First-principles data

With r2SCAN meta-GGA, we obtain for the (110) surface of Y2IrIn (P4/mmm) (12.1 Å film) (remark: doubtful) a density of states within about 0.2 eV of the Fermi energy of 0.564 states/eV per atom.
With rev-vdW-DF2, we obtain for a 2D sheet of MnRhCl6 (C2) (1 layer) a maximum site-projected spin moment of 3.648 Bohr magnetons.
With DFT (PBEsol), we obtain for Mo2Zn9Al3 (P-3m1) a density of states within about 0.4 eV of the Fermi energy of 0.272 states/eV per atom.
With AM05, we obtain for Hf2GeN (P6_3/mmc) a density of states within about 0.4 eV of the Fermi energy of 0.382 states/eV per atom.
With HSE06 hybrid DFT, we obtain for a neutral Ge vacancy in Zr4NiGe (I422) (24-atom cell, from the pure elements) (remark: doubtful: it includes the strain energy of another functional's geometry) a formation energy E_f of 3.70 eV.
Calculations on a Hf substitutional on Zr in ZrSnSe4 (Cmc2_1) (1 in 6) with DD-r²SCANH yield a calculated widest DOS gap near the Fermi level E_F of 1.254 eV and a calculated highest occupied to lowest unoccupied eigenvalue gap of 1.254 eV.
With r2SCAN meta-GGA, we obtain for a Nb substitutional on Cu in delafossite YCuO2 (R-3m) (14.3% Nb) a unit-cell parameter a of 3.516 Å and a length of lattice vector c of 17.10 Å.
With HSE06 hybrid DFT, we obtain for ScAgTe2 (P-42_1m) a formation energy from the elements of -0.97 eV atom⁻¹.
Calculations on a (11-20)-oriented surface of Be2Hf (P6/mmm) (3.8 Å film) with r²SCAN+rVV10 yield a density of states within about 0.2 eV of the Fermi energy of 1.011 states/eV per atom.
With r2SCAN meta-GGA, we obtain for a Pd substitutional on Zr in Zr3O (P6_322) (1 in 18) a substitution energy of 0.50 eV.
Calculations on IrGe2 (Fm-3m) with r2SCAN meta-GGA yield an average volume per atom of 17.3 Å^3/atom.
Calculations on As substituting for Ge in Sc4GeTe3 (Cmmm) (1 in 4) with DFT (PBEsol) yield a density of states within about 0.4 eV of the Fermi energy of 0.502 states/eV per atom.